Relaxed structures from a DFT study of these cases:
- tricarbonyl(trimethylenemethane)ruthenium adsorbed on a full inhibitor layer of butanethiol (bound by BuSH + NH2* → C4H9S* + NH3; 3.4 per nm²) on Si(100)-(2×1), with one NH2 and one H on each dimer, and every NH2 on the same side of the row
- the reaction Si-H* + Ru(tmm)(CO)3 → Si-Ru(CO)3(tmm·H)* (Ru(tmm)(CO)3 = tricarbonyl(trimethylenemethane)ruthenium) at a full inhibitor layer of butanethiol (bound by BuSH + NH2* → C4H9S* + NH3; 3.4 per nm²) on Si(100)-(2×1), with one NH2 and one H on each dimer, and every NH2 on the same side of the row
- the reaction [C4H9S]* + Ru(tmm)(CO)3 → [C4H9S]Ru(tmm)(CO)2* + CO (Ru(tmm)(CO)3 = tricarbonyl(trimethylenemethane)ruthenium) at a full inhibitor layer of butanethiol (bound by BuSH + NH2* → C4H9S* + NH3; 3.4 per nm²) on Si(100)-(2×1), with one NH2 and one H on each dimer, and every NH2 on the same side of the row
- the reaction Ru(tmm)(CO)3 → Ru(tmm)(CO)2* + CO (Ru(tmm)(CO)3 = tricarbonyl(trimethylenemethane)ruthenium) at a full inhibitor layer of butanethiol (bound by BuSH + NH2* → C4H9S* + NH3; 3.4 per nm²) on Si(100)-(2×1), with one NH2 and one H on each dimer, and every NH2 on the same side of the row
- tricarbonyl(trimethylenemethane)ruthenium adsorbed on a full inhibitor layer of butanethiol (bound by BuSH + NH2* → C4H9S* + NH3; 3.4 per nm²), less one molecule per cell, on Si(100)-(2×1), with one NH2 and one H on each dimer, and every NH2 on the same side of the row
- the reaction Si-H* + Ru(tmm)(CO)3 → Si-Ru(CO)3(tmm·H)* (Ru(tmm)(CO)3 = tricarbonyl(trimethylenemethane)ruthenium) at a full inhibitor layer of butanethiol (bound by BuSH + NH2* → C4H9S* + NH3; 3.4 per nm²), less one molecule per cell, on Si(100)-(2×1), with one NH2 and one H on each dimer, and every NH2 on the same side of the row
- the reaction [C4H9S]* + Ru(tmm)(CO)3 → [C4H9S]Ru(tmm)(CO)2* + CO (Ru(tmm)(CO)3 = tricarbonyl(trimethylenemethane)ruthenium) at a full inhibitor layer of butanethiol (bound by BuSH + NH2* → C4H9S* + NH3; 3.4 per nm²), less one molecule per cell, on Si(100)-(2×1), with one NH2 and one H on each dimer, and every NH2 on the same side of the row
- the reaction Ru(tmm)(CO)3 → Ru(tmm)(CO)2* + CO (Ru(tmm)(CO)3 = tricarbonyl(trimethylenemethane)ruthenium) at a full inhibitor layer of butanethiol (bound by BuSH + NH2* → C4H9S* + NH3; 3.4 per nm²), less one molecule per cell, on Si(100)-(2×1), with one NH2 and one H on each dimer, and every NH2 on the same side of the row

They can include metastable forms and reference structures, such as a clean host or a free molecule. Learned potentials proposed many of the starting structures, and made any amorphous part.

A slab (C19H55NO3RuS3Si56), relaxed in r2SCAN+rVV10 with the first 32 atoms held:
138
Lattice="10.8715 0 0 0 10.8715 0 0 0 32.5" pbc="T T F"
H 0.806 0.806 6.005
H 6.239 0.804 6
H 1.912 1.912 6.005
H 7.35 1.914 6
H 3.524 3.524 6.005
H 8.957 3.522 6
H 4.63 4.63 6.005
H 10.068 4.632 6
H 0.804 6.239 6
H 6.242 6.242 6.005
H 7.348 7.348 6.005
H 1.914 7.35 6
H 3.522 8.957 6
H 8.959 8.959 6.005
H 4.632 10.068 6
H 10.066 10.066 6.005
Si 0 0 6.928
Si 5.436 0 6.928
Si 2.718 2.718 6.928
Si 8.154 2.718 6.928
Si 0 5.436 6.928
Si 5.436 5.436 6.928
Si 2.718 8.154 6.928
Si 8.154 8.154 6.928
Si 4.077 1.359 8.287
Si 9.513 1.359 8.287
Si 1.359 4.077 8.287
Si 6.795 4.077 8.287
Si 4.077 6.795 8.287
Si 9.513 6.795 8.287
Si 1.359 9.513 8.287
Si 6.795 9.513 8.287
Si 8.141 0.022 9.637
Si 5.46 2.692 9.631
Si 2.685 5.473 9.636
Si 0.017 8.131 9.645
Si 5.41 8.174 9.646
Si 2.743 10.843 9.65
Si 10.852 2.733 9.652
Si 8.178 5.419 9.65
Si 1.349 1.333 10.936
Si 4.075 4.086 10.881
Si 6.803 6.813 10.931
Si 9.511 9.513 10.926
Si 6.805 1.359 11.06
Si 9.529 4.091 11.086
Si 1.347 6.798 11.089
Si 4.064 9.491 11.095
Si 2.712 2.742 12.191
Si 5.437 5.426 12.204
Si 8.146 8.191 12.271
Si 0.016 10.811 12.28
Si 5.459 10.856 12.444
Si 8.174 2.709 12.455
Si 10.863 5.466 12.512
Si 2.69 8.138 12.518
Si 4.025 1.431 13.607
Si 9.604 1.281 13.704
Si 1.451 4.013 13.719
Si 6.754 4.16 13.676
Si 4.15 6.69 13.703
Si 9.442 6.947 13.765
Si 1.256 9.524 13.847
Si 6.865 9.482 13.78
Si 2.257 0.539 14.838
Si 4.972 3.18 14.827
Si 0.527 2.215 14.914
Si 7.616 5.978 14.903
Si 5.887 7.671 14.935
Si 3.294 4.867 14.951
Si 8.707 10.385 14.991
Si 10.358 8.628 15.234
O 10.848 5.363 15.915
H 2.751 0.316 16.219
H 5.33 2.784 16.218
H 7.953 5.584 16.303
H 8.387 2.358 16.385
C 10.819 6.325 16.547
N 0.153 2.597 16.571
H 10.58 3.489 16.727
H 6.033 10.296 16.727
H 4.26 10.282 16.802
H 6.816 1.775 16.934
S 5.137 8.047 16.914
S 3.144 5.333 17.047
H 0.747 10.847 16.975
S 8.496 0.044 17.077
H 10.512 1.872 17.054
C 7.883 1.764 17.153
H 2.436 8.736 17.244
C 5.169 9.85 17.22
H 2.115 3.197 17.547
H 3.891 3.097 17.576
Ru 10.657 7.696 17.793
C 3.028 3.695 17.877
H 8.522 4.377 18.076
C 8.761 7.658 18.117
C 1.844 8.486 18.118
C 0.871 10.851 18.054
H 1.8 0.512 18.272
H 6.829 3.995 18.261
H 0.047 0.527 18.502
C 8.154 2.312 18.548
H 5.538 1.331 18.589
O 7.721 7.603 18.584
C 0.954 9.478 18.629
C 7.82 3.794 18.684
C 5.229 10.071 18.724
H 3.871 0.866 18.806
H 9.206 2.158 18.817
H 2.334 7.792 18.79
C 4.891 0.631 19.127
H 6.227 9.805 19.085
C 0.038 6.43 19.183
H 4.527 9.391 19.221
H 7.573 1.735 19.277
C 3.026 3.901 19.385
H 4.536 5.438 19.415
C 0.044 9.139 19.635
H 5.141 3.826 19.711
H 2.176 4.524 19.671
H 2.854 2.922 19.852
C 4.311 4.503 19.939
H 10.137 9.851 19.884
O 0.106 5.587 19.956
C 7.878 4.257 20.133
H 7.646 5.32 20.221
H 0.294 8.432 20.413
C 5.028 0.845 20.629
H 8.869 4.088 20.558
H 7.158 3.707 20.744
H 4.817 1.877 20.913
H 6.041 0.605 20.965
H 4.34 0.198 21.179
C 4.237 4.756 21.438
H 3.431 5.455 21.674
H 5.168 5.178 21.82
H 4.036 3.833 21.989

A slab (C12H49NS3Si56), relaxed in r2SCAN+rVV10 with the first 32 atoms held:
121
Lattice="10.8715 0 0 0 10.8715 0 0 0 27.5" pbc="T T F"
H 0.806 0.806 6.005
H 6.239 0.804 6
H 1.912 1.912 6.005
H 7.35 1.914 6
H 3.524 3.524 6.005
H 8.957 3.522 6
H 4.63 4.63 6.005
H 10.068 4.632 6
H 0.804 6.239 6
H 6.242 6.242 6.005
H 7.348 7.348 6.005
H 1.914 7.35 6
H 3.522 8.957 6
H 8.959 8.959 6.005
H 4.632 10.068 6
H 10.066 10.066 6.005
Si 0 0 6.928
Si 5.436 0 6.928
Si 2.718 2.718 6.928
Si 8.154 2.718 6.928
Si 0 5.436 6.928
Si 5.436 5.436 6.928
Si 2.718 8.154 6.928
Si 8.154 8.154 6.928
Si 4.077 1.359 8.287
Si 9.513 1.359 8.287
Si 1.359 4.077 8.287
Si 6.795 4.077 8.287
Si 4.077 6.795 8.287
Si 9.513 6.795 8.287
Si 1.359 9.513 8.287
Si 6.795 9.513 8.287
Si 8.133 0.021 9.643
Si 5.454 2.701 9.648
Si 10.848 2.74 9.637
Si 8.168 5.417 9.646
Si 2.695 5.461 9.643
Si 0.025 8.131 9.646
Si 5.414 8.175 9.64
Si 2.746 10.842 9.642
Si 1.359 1.354 10.904
Si 4.072 4.088 10.93
Si 6.784 6.799 10.93
Si 9.513 9.51 10.923
Si 6.794 1.357 11.076
Si 9.512 4.077 11.07
Si 1.366 6.797 11.085
Si 4.084 9.504 11.083
Si 2.713 2.707 12.225
Si 8.153 8.152 12.244
Si 0.01 10.87 12.231
Si 5.421 5.451 12.266
Si 8.157 2.716 12.467
Si 0.002 5.43 12.467
Si 2.735 8.144 12.494
Si 5.449 10.859 12.477
Si 9.586 1.286 13.71
Si 4.009 1.419 13.7
Si 1.408 3.98 13.71
Si 6.736 4.154 13.713
Si 9.444 6.852 13.718
Si 6.864 9.427 13.745
Si 1.314 9.594 13.716
Si 4.136 6.721 13.8
Si 2.207 0.539 14.917
Si 4.943 3.211 14.896
Si 3.209 4.856 14.945
Si 7.658 5.934 14.948
Si 10.387 8.655 14.891
Si 8.697 10.343 14.931
Si 0.467 2.219 14.967
Si 5.955 7.645 15.003
H 3.376 8.732 16.24
H 2.601 0.214 16.32
H 5.268 2.885 16.311
H 8.02 5.529 16.337
H 10.705 8.336 16.31
H 0.444 5.343 16.396
N 10.786 2.662 16.549
H 6.25 0.423 16.584
H 1.322 6.823 16.827
H 7.301 1.828 16.875
H 10.215 1.962 17.014
S 2.727 4.872 17.045
C 1.139 5.787 17.117
S 5.6 8.189 17.053
S 8.512 10.617 17.052
C 7.042 0.825 17.224
H 0.626 3.009 17.183
C 3.779 8.366 17.189
H 3.375 7.371 17.383
H 1.422 9.552 17.588
H 9.433 6.129 17.885
H 3.828 10.322 18.065
H 4.612 1.558 18.213
C 3.437 9.329 18.312
H 10.301 7.541 18.443
C 0.568 5.711 18.524
C 1.931 9.412 18.548
C 6.591 0.839 18.676
H 5.731 2.815 18.689
C 10.128 6.48 18.653
H 0.4 4.661 18.793
C 5.421 1.789 18.916
H 1.575 8.455 18.944
H 6.309 10.691 18.963
H 1.867 0.636 19.081
H 1.302 6.097 19.24
H 3.94 9.018 19.235
H 7.431 1.125 19.319
C 1.547 10.544 19.489
H 0.467 10.585 19.64
C 9.495 6.324 20.028
H 8.554 6.871 20.092
H 9.286 5.274 20.245
C 4.898 1.708 20.342
H 4.066 2.395 20.5
H 2.022 10.426 20.466
H 4.548 0.699 20.572
H 10.157 6.699 20.813
H 5.681 1.958 21.062

A slab (C12H49NS3Si56), relaxed in r2SCAN+rVV10 with the first 32 atoms held:
121
Lattice="10.8715 0 0 0 10.8715 0 0 0 27.5" pbc="T T F"
H 0.806 0.806 6.005
H 6.239 0.804 6
H 1.912 1.912 6.005
H 7.35 1.914 6
H 3.524 3.524 6.005
H 8.957 3.522 6
H 4.63 4.63 6.005
H 10.068 4.632 6
H 0.804 6.239 6
H 6.242 6.242 6.005
H 7.348 7.348 6.005
H 1.914 7.35 6
H 3.522 8.957 6
H 8.959 8.959 6.005
H 4.632 10.068 6
H 10.066 10.066 6.005
Si 0 0 6.928
Si 5.436 0 6.928
Si 2.718 2.718 6.928
Si 8.154 2.718 6.928
Si 0 5.436 6.928
Si 5.436 5.436 6.928
Si 2.718 8.154 6.928
Si 8.154 8.154 6.928
Si 4.077 1.359 8.287
Si 9.513 1.359 8.287
Si 1.359 4.077 8.287
Si 6.795 4.077 8.287
Si 4.077 6.795 8.287
Si 9.513 6.795 8.287
Si 1.359 9.513 8.287
Si 6.795 9.513 8.287
Si 8.136 0.022 9.643
Si 5.455 2.701 9.648
Si 10.848 2.739 9.638
Si 8.168 5.417 9.647
Si 2.695 5.463 9.643
Si 0.024 8.132 9.645
Si 5.413 8.174 9.64
Si 2.745 10.841 9.642
Si 1.356 1.35 10.905
Si 4.076 4.092 10.927
Si 6.783 6.799 10.93
Si 9.515 9.51 10.925
Si 6.798 1.36 11.075
Si 9.511 4.076 11.071
Si 1.365 6.798 11.086
Si 4.083 9.502 11.083
Si 2.711 2.713 12.212
Si 8.15 8.155 12.243
Si 0.013 10.862 12.239
Si 5.426 5.45 12.27
Si 8.158 2.718 12.472
Si 10.869 5.432 12.466
Si 2.734 8.143 12.498
Si 5.454 10.858 12.469
Si 9.585 1.28 13.713
Si 4.016 1.426 13.673
Si 1.404 3.979 13.702
Si 6.745 4.161 13.725
Si 9.439 6.856 13.715
Si 6.861 9.427 13.748
Si 1.317 9.589 13.733
Si 4.136 6.718 13.8
Si 2.226 0.551 14.899
Si 4.944 3.209 14.886
Si 3.207 4.848 14.937
Si 10.385 8.646 14.907
Si 8.694 10.34 14.94
Si 0.473 2.211 14.959
Si 7.662 5.945 14.967
Si 5.945 7.65 15.011
H 3.344 8.797 16.157
H 2.658 0.269 16.298
H 5.256 2.875 16.3
H 0.477 5.364 16.343
H 10.68 8.292 16.326
H 8.052 5.563 16.357
H 6.232 0.435 16.546
N 10.8 2.628 16.55
H 7.279 1.833 16.878
H 1.35 6.793 16.918
H 10.219 1.927 17
S 2.731 4.824 17.038
S 5.527 8.216 17.046
C 1.141 5.742 17.125
C 3.699 8.391 17.108
S 8.481 10.616 17.058
C 7.009 0.827 17.21
H 0.647 2.95 17.188
H 3.289 7.39 17.243
H 1.4 9.768 17.37
H 4.553 1.538 18.145
H 3.796 10.286 18.102
C 3.311 9.315 18.252
C 1.801 9.522 18.358
C 0.487 5.589 18.493
H 10.506 6.28 18.516
H 0.062 4.584 18.588
C 6.524 0.826 18.651
H 5.65 2.798 18.659
H 1.311 8.589 18.653
C 5.343 1.768 18.87
H 6.24 10.675 18.921
H 1.89 0.707 19.024
H 3.701 8.918 19.197
H 7.346 1.111 19.317
C 1.439 10.632 19.334
H 0.358 10.775 19.388
H 1.916 6.82 19.543
H 2.186 5.106 19.721
C 1.4 5.865 19.684
C 4.784 1.672 20.283
H 1.802 10.408 20.341
H 3.944 2.355 20.424
H 4.432 0.66 20.495
H 5.546 1.922 21.025
C 0.634 5.879 20.999
H 10.732 6.65 20.996
H 0.14 4.92 21.173
H 1.297 6.07 21.845

A slab (C19H55NO3RuS3Si56), relaxed in r2SCAN+rVV10 with the first 32 atoms held:
138
Lattice="10.8715 0 0 0 10.8715 0 0 0 32.5" pbc="T T F"
H 0.806 0.806 6.005
H 6.239 0.804 6
H 1.912 1.912 6.005
H 7.35 1.914 6
H 3.524 3.524 6.005
H 8.957 3.522 6
H 4.63 4.63 6.005
H 10.068 4.632 6
H 0.804 6.239 6
H 6.242 6.242 6.005
H 7.348 7.348 6.005
H 1.914 7.35 6
H 3.522 8.957 6
H 8.959 8.959 6.005
H 4.632 10.068 6
H 10.066 10.066 6.005
Si 0 0 6.928
Si 5.436 0 6.928
Si 2.718 2.718 6.928
Si 8.154 2.718 6.928
Si 0 5.436 6.928
Si 5.436 5.436 6.928
Si 2.718 8.154 6.928
Si 8.154 8.154 6.928
Si 4.077 1.359 8.287
Si 9.513 1.359 8.287
Si 1.359 4.077 8.287
Si 6.795 4.077 8.287
Si 4.077 6.795 8.287
Si 9.513 6.795 8.287
Si 1.359 9.513 8.287
Si 6.795 9.513 8.287
Si 8.131 0.018 9.64
Si 10.849 2.745 9.628
Si 8.167 5.42 9.649
Si 2.694 5.46 9.642
Si 0.024 8.125 9.649
Si 5.417 8.177 9.636
Si 2.752 10.841 9.644
Si 5.449 2.701 9.656
Si 1.364 1.369 10.89
Si 4.071 4.099 10.939
Si 6.78 6.806 10.932
Si 9.498 9.497 10.92
Si 6.789 1.341 11.078
Si 9.517 4.075 11.064
Si 1.374 6.795 11.091
Si 4.098 9.501 11.086
Si 2.708 2.719 12.23
Si 0.011 10.868 12.182
Si 5.419 5.472 12.275
Si 8.137 8.15 12.27
Si 8.156 2.708 12.443
Si 0.002 5.428 12.468
Si 2.761 8.138 12.496
Si 5.461 10.838 12.506
Si 9.575 1.253 13.66
Si 4.016 1.425 13.689
Si 1.394 3.982 13.728
Si 6.748 4.157 13.68
Si 9.446 6.85 13.719
Si 1.329 9.613 13.653
Si 6.862 9.396 13.824
Si 4.145 6.723 13.85
Si 2.201 0.55 14.881
Si 0.436 2.19 14.917
Si 4.954 3.229 14.855
Si 10.447 8.649 14.85
Si 3.2 4.851 14.969
Si 7.694 5.879 14.972
Si 8.725 10.335 14.955
Si 5.978 7.591 15.119
H 3.427 8.897 16.122
H 0.083 8.272 16.188
H 2.572 0.234 16.288
H 5.305 2.93 16.261
H 8.126 5.35 16.291
H 6.262 0.57 16.363
N 10.66 2.549 16.472
H 10.029 1.844 16.848
H 7.273 1.972 16.784
H 0.589 5.042 16.807
S 8.469 10.759 17.05
C 6.98 0.965 17.088
S 2.973 4.721 17.105
C 3.674 8.482 17.104
H 0.432 2.842 17.193
H 3.241 7.481 17.182
S 5.503 8.296 17.19
H 1.229 9.63 17.36
C 8.785 7.564 17.455
C 1.285 5.223 17.632
H 4.382 1.452 17.863
H 1.282 6.29 17.859
H 3.58 10.412 18.023
O 9.709 7.396 18.085
C 3.197 9.406 18.212
H 9.698 4.363 18.298
C 1.678 9.444 18.339
H 5.33 2.821 18.375
C 6.385 0.947 18.488
O 7.05 4.428 18.472
C 5.111 1.78 18.613
H 1.192 3.347 18.695
C 6.625 5.47 18.724
H 1.316 8.462 18.663
H 6.169 10.777 18.742
C 0.907 4.394 18.861
H 1.526 0.638 18.974
H 7.129 1.307 19.208
C 10.294 4.464 19.211
H 3.627 9.087 19.164
C 1.211 10.517 19.313
Ru 5.921 7.087 19.382
H 0.122 10.522 19.401
H 10.06 5.448 19.626
C 4.144 6.556 19.62
H 1.51 4.71 19.713
H 7.969 9.108 19.694
H 10.062 2.381 19.769
C 4.494 1.703 20.002
O 3.073 6.359 20.003
H 3.617 2.35 20.075
H 4.177 0.686 20.246
C 9.896 3.374 20.198
C 7.78 8.148 20.161
H 8.636 7.5 20.293
H 1.63 10.361 20.31
H 5.679 9.797 20.388
H 8.839 3.449 20.462
H 5.208 2.021 20.766
C 5.543 8.81 20.807
H 10.482 3.436 21.118
C 6.695 8.018 21.072
H 4.663 8.675 21.426
C 6.414 6.666 21.464
H 7.243 5.978 21.581
H 5.552 6.473 22.092

A slab (C18H55NO2RuS3Si56), relaxed in r2SCAN+rVV10 with the first 32 atoms held:
136
Lattice="10.8715 0 0 0 10.8715 0 0 0 32.5" pbc="T T F"
H 0.806 0.806 6.005
H 6.239 0.804 6
H 1.912 1.912 6.005
H 7.35 1.914 6
H 3.524 3.524 6.005
H 8.957 3.522 6
H 4.63 4.63 6.005
H 10.068 4.632 6
H 0.804 6.239 6
H 6.242 6.242 6.005
H 7.348 7.348 6.005
H 1.914 7.35 6
H 3.522 8.957 6
H 8.959 8.959 6.005
H 4.632 10.068 6
H 10.066 10.066 6.005
Si 0 0 6.928
Si 5.436 0 6.928
Si 2.718 2.718 6.928
Si 8.154 2.718 6.928
Si 0 5.436 6.928
Si 5.436 5.436 6.928
Si 2.718 8.154 6.928
Si 8.154 8.154 6.928
Si 4.077 1.359 8.287
Si 9.513 1.359 8.287
Si 1.359 4.077 8.287
Si 6.795 4.077 8.287
Si 4.077 6.795 8.287
Si 9.513 6.795 8.287
Si 1.359 9.513 8.287
Si 6.795 9.513 8.287
Si 8.134 0.024 9.639
Si 10.849 2.738 9.635
Si 8.168 5.419 9.644
Si 2.7 5.459 9.644
Si 0.024 8.128 9.649
Si 5.41 8.177 9.638
Si 2.748 10.841 9.64
Si 5.453 2.701 9.654
Si 1.36 1.351 10.902
Si 4.078 4.093 10.942
Si 6.781 6.802 10.924
Si 9.506 9.51 10.918
Si 6.798 1.353 11.08
Si 9.513 4.078 11.063
Si 1.374 6.794 11.087
Si 4.084 9.504 11.085
Si 2.704 2.713 12.223
Si 8.131 8.167 12.241
Si 0.018 10.851 12.221
Si 5.44 5.457 12.278
Si 8.164 2.718 12.462
Si 0.001 5.43 12.46
Si 2.744 8.142 12.501
Si 5.454 10.849 12.483
Si 9.59 1.269 13.681
Si 4.019 1.426 13.678
Si 1.389 3.974 13.717
Si 6.761 4.16 13.726
Si 9.442 6.874 13.68
Si 1.313 9.58 13.726
Si 4.149 6.723 13.813
Si 6.849 9.414 13.786
Si 2.233 0.531 14.893
Si 0.475 2.171 14.946
Si 4.94 3.228 14.865
Si 3.2 4.86 14.924
Si 10.38 8.641 14.908
Si 8.694 10.353 14.931
Si 7.715 5.932 14.958
Si 5.971 7.606 15.068
H 3.408 8.847 16.168
H 2.617 0.233 16.303
H 5.233 2.919 16.281
H 8.225 5.571 16.303
H 10.68 8.237 16.313
H 6.176 0.502 16.366
N 10.79 2.489 16.546
H 0.493 4.991 16.548
H 7.173 1.942 16.69
H 10.135 1.811 16.925
C 6.909 0.947 17.048
S 2.849 4.802 17.038
S 8.415 10.765 17.017
C 3.686 8.395 17.125
H 0.613 2.73 17.241
H 3.276 7.384 17.179
S 5.518 8.239 17.152
C 1.134 5.384 17.342
H 1.103 6.474 17.304
H 1.293 9.554 17.375
H 4.314 1.341 17.909
H 9.652 4.192 17.993
O 6.997 4.225 18.069
H 3.642 10.27 18.154
C 3.226 9.266 18.28
H 5.183 2.778 18.381
C 6.681 5.29 18.387
C 1.704 9.354 18.369
C 6.365 0.974 18.468
C 5.046 1.726 18.629
C 0.694 4.848 18.705
H 1.299 8.384 18.68
H 9.597 5.725 18.823
H 6.219 10.807 18.777
H 1.138 3.856 18.859
C 10.055 4.732 18.851
H 1.611 0.55 18.997
H 8.093 8.984 19.042
H 7.117 1.405 19.139
Ru 6.12 6.905 19.159
H 3.629 8.876 19.219
C 1.245 10.445 19.327
H 0.155 10.493 19.377
H 1.113 5.469 19.499
H 8.955 7.437 19.534
C 4.431 6.261 19.649
C 8.053 8.034 19.56
C 4.498 1.61 20.045
H 10.114 3.001 20.145
C 9.682 4.006 20.137
O 3.447 5.906 20.136
H 3.57 2.174 20.155
H 8.601 3.899 20.238
H 5.959 9.61 20.188
H 4.291 0.57 20.312
H 1.625 10.276 20.337
C 5.954 8.622 20.625
C 7.169 7.88 20.666
H 5.213 2.003 20.771
H 10.061 4.53 21.018
H 7.868 5.868 21.087
C 7.01 6.527 21.12
H 5.217 8.453 21.402
H 6.291 6.322 21.905
